Y₆MoSb₂(101̄0) surface [P6̄2m, no. 189], slab thickness = 21.0 Å / BEEF-vdW / work function: 3.14 eV
ScZnIn(101̄0) surface [P6̄2m, no. 189], slab thickness = 19.7 Å / r²SCAN+SOC / work function: 3.99 eV
Y₃Cu₉ZnGa₅ [C2/c, no. 15], pair in the far arrangement / DFT (PBEsol) / near-Fermi-level density of states (DOS, window half-width ≈ 0.4 eV): 0.478 states/eV per atom / defect pairing energy (negative when pairing is favourable): -0.005 eV
Cu₂SnTe₃(0 1 0) surface [Imm2, no. 44], slab thickness = 12.9 Å / hybrid DFT (HSE06) (remark: doubtful) / calculated energy band gap: 0.28 eV
BaNiO₃ [P6₃mc, no. 186] / PBEsol+DMFT / largest persistent d-electron local moment in the paramagnet: 0.025 μ_B / maximum short-time (τ = 0) d-shell moment: 1.183 μ_B
V₂WMo₂(101̄1) surface [R3̄m, no. 166], slab thickness = 7.2 Å / DFT (PBEsol) / work function: 3.75 eV
ScAlO3 perovskite [Pnma], Ge substituting for Al, 12.5% Ge / BEEF-vdW / M_tot per cell: 0.999 μ_B / largest single-site spin moment (m_max): 0.336 μ_B
Pd₃PtGe₂(0 0 1) surface [C2/c, no. 15], slab thickness = 5.7 Å / SevenNet-0 (machine-learned potential) / surface energy per unit area: 0.97 J/m2
VNiGa [I4mm], (110) surface, 15.1 Å film / hybrid DFT (HSE06) / near-Fermi-level density of states (DOS, window half-width ≈ 0.2 eV): 0.574 states/eV per atom
TiPtSe₄, In substitutional on Ti (In_{Ti}) in a sheet, on 1 of 6 sublattice sites / PET-OMAD-S (machine-learned potential) / substitutional energy: 2.93 eV
K2CdCl2Br2 [I4/mmm] / HSEsol / calculated energy band gap: 3.93 eV
L21 TiPd₂In(1 1 0) surface, slab thickness = 11.2 Å / DFT (r2SCAN) / surface energy per unit area: 1.41 J/m2
Sc₃Pd₂Zn₃(101̄0) surface [P6̄2m, no. 189], slab thickness = 6.0 Å / DFT (r2SCAN) / mean nearest-neighbor separation: 2.699 angstrom / film thickness t from the outermost nuclear positions: 4.292 angstrom / minimum atomic pair distance r_min: 2.664 angstrom
Hf3IrAu2Al3 [P-62m], (10-10) surface, 11.6 Å film / DFT (r2SCAN) / surface energy per unit area: 1.99 J/m2
Cs₂NiBr₅ [I4mm, no. 107] / HLE16 / largest single-site spin moment (m_max): 0.688 μ_B
W₂Mo₂Co [Cm, no. 8] / HISS / net magnetic moment μ: 0.47 μB/atom
TaNb₃V₂C₃ [P3m1, no. 156], neutral vacant Nb site (Va_{Nb}) (site 2 of 3), 36-atom supercell / hybrid DFT (HSE06) / near-Fermi-level density of states (DOS, window half-width ≈ 0.4 eV): 0.337 states/eV per atom
TaSnSe₂ [P6₃/mmc, no. 194], neutral vacant Ta site (Va_{Ta}), 32-atom cell, chemical potentials of the pure elements / optB86b-vdW (remark: doubtful: it includes the strain energy of another functional's geometry) / formation enthalpy: 3.58 eV
BaAg₄Sb₂(1 0 0) surface [P4₂/mnm, no. 136], slab thickness = 12.7 Å / hybrid DFT (HSE06) / work function: 4.23 eV
MgHf4Se8 [R-3m] / DFT (PBEsol) / near-Fermi-level density of states (DOS, window half-width ≈ 0.4 eV): 0.325 states/eV per atom
Sc₂In₃GaN₆ [C2/m, no. 12] / DFT (r2SCAN) / calculated energy band gap: 0.90 eV
PdNb₂Te₆ [C2/m, no. 12] / r²SCAN+D3(BJ)-ATM / formation energy from the elements: -0.47 eV atom⁻¹
ordered Hg₀.₅Zn₀.₅Se [I4̄2d, no. 122] / MACE-MPA-0 (machine-learned potential) / C44: 26.72 GPa / Poisson's ratio (Voigt–Reuss–Hill average): 0.335 / polycrystalline P-wave velocity: 3.273 km s⁻¹ / polycrystalline transverse sound velocity: 1.632 km s⁻¹ / θ_D from the mean sound velocity: 181.6 K
perovskite KFeF₃, Ba substitutional on K (Ba_{K}), on 1 of 8 sublattice sites / DFT (PBEsol) / substitutional energy: -1.13 eV